| Compound | Space group | Case | Functional | Remark | Result |
|---|---|---|---|---|---|
| monoclinic InBS3 | Cm | - | r2SCAN+rVV10 | - | energy of formation -0.5 eV/atom |
| orthorhombic Ti13Ga3B20 | Pmmm | - | r²SCAN | - | energy of formation -1.0 eV/atom |
| monoclinic CuMnS4 | P2_1/c | - | r²SCAN | - | energy of formation -0.5 eV/atom |
| orthorhombic PaNiAg4 | Cmcm | - | r²SCAN | - | energy of formation -0.1 eV/atom |
| orthorhombic Cr2TiGeSe6 | Fdd2 | - | r²SCAN | - | energy of formation -0.8 eV/atom |
| monoclinic KGd4H3Br8 | P2_1/m | - | r²SCAN | the magnetic order is undecided | net moment 0.0 μB/atom |
| orthorhombic CoPdZrO6 | Pca2_1 | - | r2SCAN+U | the magnetic order is undecided | largest atomic moment 0.42 μB; magnetisation 0.13 T; size of the spin polarisation at Fermi level 100 %; lead of parallel spins over the best other order 0.0 meV per magnetic atom |
| orthorhombic HfV4O6 | Pnma | double counting: following, bands: pbesol, kelvin: 600 | PBEsol+DMFT at 600 K, paramagnetic | - | gap of the paramagnet by DMFT 2.0 eV; paramagnet's largest lasting local moment along one axis by DMFT 2.84 μB; largest instantaneous local moment along one axis by DMFT 2.94 μB |
| (210)-oriented cubic LaMgCu4 surface | F-43m | - | r²SCAN | - | surface energy 1.3 J/m2 |
| trigonal Mn7Al19 | P-3m1 | double counting: fixed, bands: r2scan, kelvin: 600 | r2SCAN+DMFT at 600 K with a fixed double counting | - | magnetic ions' share of the states at the poorer edge of the gap by DMFT, taken as 0 if there is no gap or a wide band sets it 0.00 % |
| (101)-oriented tetragonal AgInSn2As4 surface | I-4 | - | r2SCAN+rVV10 | - | surface energy 0.7 J/m2 |
| monoclinic NbMo4N3 | C2/m | - | r²SCAN | - | energy of formation -0.5 eV/atom |
| La2PdAg2Bi4 | P4mm | - | r2SCAN+rVV10 | - | volume 27 Å³/atom |
| tetragonal Mn6AlSb | P4/mmm | - | r²SCAN | - | energy of formation -0.1 eV/atom |
| triclinic K8SrCaW4ReO20(AsO4) | P1 | start: r²SCAN | GW (G₀W₀@r2SCAN) | - | calculated band gap 6.1 eV |
| triclinic Cu3Si4CO12F2 | P-1 | - | r2SCAN+U+rVV10 | - | bulk modulus 53 GPa |
| tetragonal AgCuAl2S4 | I-4 | - | HSE | - | calculated band gap 3.0 eV |
| MnRuO3 | R-3 | - | r2SCAN+U | - | largest atomic moment 3.93 μB; magnetisation 0.64 T |
| CoPdGe | Cmcm | - | r²SCAN | - | lowest optical vibration at Γ 85 cm⁻¹; highest vibration at Γ, without the longitudinal shift 283 cm⁻¹ |
| rhombohedral Cr2OsC | R-3m | - | r²SCAN | - | bulk modulus 248 GPa |
| orthorhombic CuVMoI6 | Fdd2 | - | r2SCAN+U+rVV10 | - | net moment 0.0 μB/atom |
| Al2RuO5 | C2/c | - | r2SCAN+U | - | density 5.26 g/cm³; energy above competing phases 18 meV/atom |
| cubic VSi3C4 | P-43m | - | r²SCAN | - | density 3.52 g/cm³; energy above competing phases 327 meV/atom; cohesive energy 6.19 eV/atom; states at Fermi level 0.36 per eV per atom |
| LuMoO4 | C2/c | - | r2SCAN+U | - | calculated least direct gap 1.29 eV |